Calculated properties

According to DFT-PBEsol, tetragonal Y2CoAl in P4/mmm has a calculated bandgap energy of 0.0 eV.

According to r2SCAN+rVV10, tetragonal BaSr2AlO in P4/mmm has a volume of 29 A^3/atom.

According to DFT-HSE06, silver replacing platinum (Ag_Pt) (site 3 of 3) in orthorhombic Y2Pt3Pd3 in Pmmm (1 in 12) has a substitutional energy of 0.7 eV.

According to DFT (LDA), cubic VPt3 in Pm-3m has an electronic DOS in a window of about ±0.4 eV centered on the Fermi energy of 1.031 states/eV per atom, a spin polarisation in the vicinity of the Fermi level of 60.82 % and a maximum site-projected spin moment of 1.269 μB. Experimentally, VPt3 (phase not stated) has an ordered moment of 1 μB (for V, 1.7 K, atomically ordered).

At the DFT-r2SCAN level, a neutral Ag vacancy in Mo3Ag in Cmmm (36-atom cell) shows a maximum host-atom displacement of 0.149 angstrom.

At the optB88-vdW level, NiAs-type niobium monosulfide in P6_3/mmc shows an electronic DOS in a window of about ±0.4 eV centered on the Fermi energy of 0.635 states/eV per atom.

According to DFT-PBEsol, the (001) facet of tetragonal zinc selenide (ZnSe) in P4_2/mnm (12.0 Å film) has an E_vac − E_VBM of 5.7 eV. When ZnSe (phase not stated) is measured, the ionisation energy is 6.82 eV (photothreshold).

At the AM05 level, tetragonal SrMgZnGe2(100) in I-4m2 (10.9 Å film) (remark: doubtful: it includes the strain energy of another functional's geometry) shows an E_surf of 1.0 J m-2.

At the DFT (LDA) level, trigonal Pt2SeS3 in P-3m1 (remark: doubtful: it includes the strain energy of another functional's geometry) shows an energy of mixing ΔE_mix (reference states: PtS2 and PtSe2, both in space group P-3m1) of 3.083 meV per atom.

According to HSE06+D3, rhombohedral InGaSTe in R3m has a calculated bandgap energy of 1.4 eV.

According to DFT-HSE06, orthorhombic Nb8MoRh7 in Cmmm (far pair) has an electronic DOS in a window of about ±0.4 eV centered on the Fermi energy of 0.624 states/eV per atom.

According to DFT-PBEsol, antimony replacing tin (Sb_Sn) (6-fold site) in trigonal Sn3As2Se6 in P-3 (1 in 9) has an electronic DOS in a window of about ±0.4 eV centered on the Fermi energy of 0.318 states/eV per atom.

At the DFT-r2SCAN level, orthorhombic NiCu5Al6 in Cmmm shows an electronic DOS in a window of about ±0.4 eV centered on the Fermi energy of 0.207 states/eV per atom.

According to vdW-DF-C09, orthorhombic Cs2CaClI3(010) in Immm (6.0 Å film) has an E_vac − E_CBM of 1.0 eV.

At the DFT (LDA) level, 1T-titanium diselenide shows an electronic DOS in a window of about ±0.4 eV centered on the Fermi energy of 0.364 states/eV per atom.

At the r2SCAN+D3(BJ) level, germanium replacing oxygen (Ge_O) (4-fold site) in orthorhombic perovskite YGaO3 (1 in 24) shows a calculated largest spacing between adjacent energy levels near the Fermi level of 1.870 eV and a calculated ε(lowest unoccupied) − ε(highest occupied) of 1.870 eV.

According to PET-MAD-S 1.6 (machine-learned potential), monoclinic Li3LaAg4 in C2/m has a volume of 19 A^3/atom.

According to DFT-r2SCAN, tetragonal Ta3WMo2N4 in P4mm has a unit cell dimension a of 3.031 angstrom and a unit-cell parameter c of 12.68 angstrom.

According to DFT-HSE06, orthorhombic BaIrIn2(001) in Cmcm (12.1 Å film) has a work function of 3.4 eV.

According to DFT-r2SCAN, a neutral Ge-on-Ti antisite (4-fold site) in Ti3Ge2 in P4/mbm (30-atom cell) has a mean outward displacement of first-shell atoms from the defect site of 0.077 angstrom and a maximum host-atom displacement of 0.077 angstrom.

At the DFT-r2SCAN level, trigonal Mo3MnGa2C2(11-20) in P3m1 (6.0 Å film) shows a magnetic moment per atom of 0.5 Bohr magnetons per atom.

According to OFR2, monoclinic Au4Ag3CdIn in Cm has a ΔH_f of -0.1 eV atom⁻¹.

According to MS-B86bl, tetragonal LaYN2 in P4/mmm has a volume of 17 A^3/atom.

According to vdW-DF-cx, the (110) surface of Pd2AuSn4 in C2/m (3.7 Å film) has an electronic DOS in a window of about ±0.2 eV centered on the Fermi energy of 0.643 states/eV per atom.